cobalt metal (space group P6_3/mmc, #194), cleavage through a sheet of interstitial H in the (0001) plane, 6.37 H per nm² or 1 per 3 primitive cells of the plane, neutral cell, cut between atomic planes 1.98 Å apart
functional: r2SCAN on rescaled PBEsol geometries
remark: not checked against measurements
rigid ΔW_sep per H atom (doped minus pure crystal): -0.75 eV
rigid-block cohesive strength estimated at the separation of maximum traction in PBEsol: 31.2 GPa
relative shift of the maximum traction from the pure-crystal value, estimated at the opening of maximum traction in PBEsol: -9.6 %

copper (space group Fm-3m, #225), cleavage through a sheet of interstitial H in the (110) plane, 2.77 H per nm² or 1 per 4 primitive cells of the plane, neutral cell, cut between atomic planes 1.26 Å apart
functional: r2SCAN+rVV10 on r2SCAN geometries
remark: not checked against measurements
rigid ΔW_sep per H atom (doped minus pure crystal): -0.51 eV
σ_max of the rigid traction–separation curve (estimated at the r²SCAN peak position): 23.3 GPa
relative change in cohesive strength vs. the pure crystal (estimated at the r2SCAN peak-stress separation): -4.7 %

elemental silicon (space group Fd-3m, #227), cleavage through a sheet of interstitial H in the (111) plane, 15.61 H per nm² or 2 per primitive cell of the plane, neutral cell, cut between atomic planes 2.36 Å apart
functional: PBEsol on rescaled r2SCAN geometries
remark: not checked against measurements; the guests by themselves already part the crystal
rigid ΔW_sep per H atom (doped minus pure crystal): -1.32 eV
σ_max of the rigid traction–separation curve (estimated at the r²SCAN peak position): 0.07 GPa
relative change in cohesive strength vs. the pure crystal (estimated at the r2SCAN peak-stress separation): -99.7 %

Al2O3 (space group R-3c), cleavage through a sheet of interstitial H in the (01-12) plane, corundum-type structure, 8.2 H per nm² or 2 per primitive cell of the plane, neutral cell, cut between atomic planes 1.35 Å apart, with O outermost on both sides
functional: r2SCAN
remark: not checked against measurements
rigid ΔW_sep per H atom (doped minus pure crystal): -0.89 eV
critical cleavage stress σc for rigid separation: 33.6 GPa
relative shift of the maximum traction from the pure-crystal value: -22.0 %

gallium monoarsenide (space group F-43m, #216), cleavage through a sheet of interstitial H in the (110) plane, 8.8 H per nm² or 2 per primitive cell of the plane, neutral cell, cut between atomic planes 2.00 Å apart, with Ga and As outermost on both sides
functional: r2SCAN
remark: not checked against measurements; the guests' form in the crystal is probably only metastable
rigid ΔW_sep per H atom (doped minus pure crystal): -0.15 eV
critical cleavage stress σc for rigid separation: 15.4 GPa
relative shift of the maximum traction from the pure-crystal value: -6.7 %

aluminium (space group Fm-3m, #225), cleavage through a sheet of interstitial H in the (111) plane, 29.04 H per nm² or 2 per primitive cell of the plane, neutral cell, cut between atomic planes 2.30 Å apart
functional: r2SCAN+rVV10 on r2SCAN geometries
remark: not checked against measurements; the guests by themselves already part the crystal
rigid ΔW_sep per H atom (doped minus pure crystal): -0.05 eV
σ_max of the rigid traction–separation curve (estimated at the r²SCAN peak position): 11.8 GPa
relative change in cohesive strength vs. the pure crystal (estimated at the r2SCAN peak-stress separation): -15.6 %

elemental rhodium (space group Fm-3m, #225), cleavage through a sheet of interstitial H in the (111) plane, 4.0 H per nm² or 1 per 4 primitive cells of the plane, neutral cell, cut between atomic planes 2.19 Å apart
functional: RPBE on rescaled r2SCAN geometries
remark: not checked against measurements; may be of another magnetic state
rigid ΔW_sep per H atom (doped minus pure crystal): -0.63 eV
σ_max of the rigid traction–separation curve (estimated at the r²SCAN peak position): 27.7 GPa
relative change in cohesive strength vs. the pure crystal (estimated at the r2SCAN peak-stress separation): -7.2 %

elemental ruthenium (space group P6_3/mmc, #194), cleavage through a sheet of interstitial H in the (0001) plane, 31.58 H per nm² or 2 per primitive cell of the plane, neutral cell, cut between atomic planes 2.13 Å apart
functional: PBEsol on rescaled r2SCAN geometries
remark: not checked against measurements
rigid ΔW_sep per H atom (doped minus pure crystal): -0.40 eV
σ_max of the rigid traction–separation curve (estimated at the r²SCAN peak position): 33.5 GPa
relative change in cohesive strength vs. the pure crystal (estimated at the r2SCAN peak-stress separation): -18.6 %

platinum (space group Fm-3m, #225), cleavage through a sheet of interstitial H in the (111) plane, 3.72 H per nm² or 1 per 4 primitive cells of the plane, neutral cell, cut between atomic planes 2.27 Å apart
functional: r2SCAN+rVV10 on r2SCAN geometries
remark: not checked against measurements
rigid ΔW_sep per H atom (doped minus pure crystal): -1.04 eV
σ_max of the rigid traction–separation curve (estimated at the r²SCAN peak position): 25.1 GPa
relative change in cohesive strength vs. the pure crystal (estimated at the r2SCAN peak-stress separation): -16.1 %